Simulation summary

The band of the Si-O stretch of OH bonded to Hf and Si (mixed with the bend of OH bonded to Si; motion of the slab's own bonds; one mode per cell) at the reacting site after the step O-HfCl3* + Me2NNH2 → O-HfCl2(NHNMe2)* + HCl (earlier: HfCl4 binds at O-H and loses Cl as HCl) on alpha-cristobalite SiO2 (101) surface carrying 4.9 × 10¹⁴ single silanols/cm² (1.6 nm² cell) was studied in r²SCAN+rVV10 (remark: the product may have lower forms), where its average length of the stretching bonds equals 1.665 Å, its Cartesian interatomic force constant along the bond equals 20.1 eV/Å² and its band composition (share of the assigned motion) equals 43 %.